## Lu₂NiO₄ [#69]
GAM results
net magnetic moment μ: 0.00 μB per atom

## 1T-platinum disulphide [#164], +4.5% shear, axes [112̄0] and [0001]
TASK results
calculated minimum direct band gap: 1.229 eV

## ordered CdTe₀.₅S₀.₂₅Se₀.₂₅ [#8]
GGA-PBEsol results
V/N: 30.2 Å3/atom

## H₅NCl₂ [#44], +3.6% shear, axes [010] and [001]
DD-RSH-CAM results
calculated minimum direct band gap: 9.168 eV